Q: What does PBEsol give for PdTi₂ZrSi₄ [Pm, No. 6] (+1.5% [010] uniaxial strain)?
A: The average volume per atom is 15 A^3/atom.